formula, space group, functional, result
tetragonal FeNi₂Cu, "P4/mmm, no. 123", DFT-r2SCAN, density 8.888 g/cm³; mean distance to the nearest neighbour 2.486 Å; lattice constant a 2.524 Å; lattice constant c 6.941 Å; mean distance from the Ni site to its 12 nearest neighbours 2.501 Å
orthorhombic Mn₂AlIn₃, "Fmmm, no. 69", DFT-r2SCAN, density 6.296 g/cm³; mean distance to the nearest neighbour 2.739 Å; lattice constant a 5.826 Å; lattice constant b 9.163 Å; lattice constant c 9.512 Å; mean distance from Al to its 10 nearest neighbours 2.989 Å
monoclinic Mg₂Bi₃As, "C2, no. 5", DFT-HSE06, density 6.755 g/cm³; mean distance to the nearest neighbour 2.735 Å; lattice constant a 9.564 Å; lattice constant b 9.059 Å; lattice constant c 4.969 Å; β of the conventional cell 121.0 °
trigonal Ga₄N₃P, "P3m1, no. 156", DFT-r2SCAN, density 5.484 g/cm³; mean distance to the nearest neighbour 1.994 Å; lattice constant a 3.336 Å; lattice constant c 11.05 Å; mean distance from the P site to its 4 nearest neighbours 2.247 Å